First-principles data

crystal	theory	relative energy (starting structure = 0) [eV]
Si: the Si(001) surface with 1 As, 1 P, 1 Si and 2 H added, structure 9277b1	PBEsol	-1.79